{"formula": "amorphous InGaZnO4 of low density (5.53 g/cm³)", "case": "O atom (of a hydroxyl; neighbours In at 2.19 Å (which has 5 O), In at 2.30 Å (6 O); H at 0.970 Å; 0.97 Å from the defect) at interstitial H (charge -1; as a hydroxyl; nearest metals In at 2.5 Å, In at 2.7 Å, Ga at 2.9 Å, In at 3.0 Å and Ga at 3.0 Å)", "xc": "HSE06 on r2SCAN geometries", "remark": "such values missed their lab check; a learned potential made the glass; it may ionize in a larger cell; metals trap two of the electrons, and in HSE06 such forms are almost never as stable as charge +1; the sign means little, as η is near 1", "quadrupole coupling C_Q of ¹⁷O [MHz]": -6.39, "field-gradient asymmetry η": 0.98}
{"formula": "decomposition of surface-bound OC(O)CC(O)CF2O to surface-bound CF2C(O)CC(O)O and oxygen adatom on Cu(111)", "xc": "r2SCAN+rVV10//rev-vdW-DF2", "remark": "the same calculation in rev-vdW-DF2 missed its lab check", "activation barrier from the adsorbed reactant [eV]": 1.47}
{"formula": "bond scission in a free Rh(NH2)2 molecule to form Rh(NH2) and NH2", "xc": "PBE0-D3(BJ)//ωB97X-D3(BJ)", "remark": "not checked against measurements", "bond dissociation energy at 0 K [eV]": 2.83}
{"formula": "Si-Cl scission by HF2⁻ (aq., SiH(SiH3)2-Cl cluster for post-halogen-etch Si)", "case": "3 further explicit waters, etchant at 1 mol/L, associative path", "xc": "LC-ωPBE-D3(BJ)/SMD//B3LYP-D4", "remark": "this method missed its lab check", "Gibbs energy of the reactant complex relative to the separated reactants (25 °C) [kJ/mol]": 24.8, "Gibbs energy of the intermediate relative to the separated reactants (adduct, 25 °C) [kJ/mol]": 2.5, "Gibbs energy of the product complex relative to the separated reactants (25 °C) [kJ/mol]": -17.2}
{"formula": "clean (110)-oriented InP surface", "case": "O atom (bonded to H and C, and to In of the surface) of intact adsorbed EtOH, coverage 0.68 per nm²", "xc": "r2SCAN ΔSCF on r2SCAN+rVV10 geometries", "remark": "its lab check passed, but had no case like this", "core-level O 1s binding energy (from the vacuum level of the adsorbate-free surface, calibrated to one measured line) [eV]": 538.06}
{"formula": "the gas-phase dissociation InMe(NEt2)⁻ → In(NEt2)⁻ + CH3", "xc": "ωB97M-V//ωB97X-D3(BJ)", "remark": "not checked against measurements", "dissociation energy at 0 K [eV]": 2.34}
{"formula": "interstitial Mo atom in a-SiC:H with 42% H", "case": "mean over cells' lowest sites", "xc": "r2SCAN+rVV10 on r2SCAN geometries", "remark": "not checked against measurements; the glass is a bond-switching model", "transition level above valence band (+1/0) [eV]": 0.78}
{"formula": "amorphous In-Ga-Zn oxide (In:Ga:Zn = 3:1:2)", "case": "O atom (bonded to 2 In and 2 Zn; 3.82 Å from the defect) at interstitial H (charge +1; as a hydroxyl; nearest metals Zn at 2.3 Å, Zn at 2.4 Å, In at 2.6 Å, In at 2.6 Å and In at 2.8 Å)", "xc": "r²SCAN", "remark": "such values missed their lab check; a learned potential made the glass", "quadrupole coupling C_Q of ¹⁷O [MHz]": -1.21, "field-gradient asymmetry η": 0.28}